Computed values

* ordered Zr0.5Ti0.5Ag4 (space group No. 12): r2SCAN meta-GGA bulk modulus 110 GPa
* Hf2TaSe3Te3 (space group P3m1), neutral Se vacancy (site 2 of 3), 36-atom cell, from the pure elements: HSE06+D3(BJ) (remark: doubtful: it includes the strain energy of another functional's geometry) formation energy 4.68 eV